| Compound | Symmetry | Functional | Remark | Enthalpy of mixing ΔH_mix from the C2/m end members Sc2Si2O7 and Sc2Ti2O7 [meV per atom] |
|---|---|---|---|---|
| Sc2TiSiO7 | Cm | PBE0 | doubtful: it includes the strain energy of another functional's geometry | 10.26 |